Calculated properties

Formula	Symmetry	Theory	Volume per atom [Å3/atom]
TiHfSiGe	Pmmm	PET-OMAD-S (machine-learned potential)	16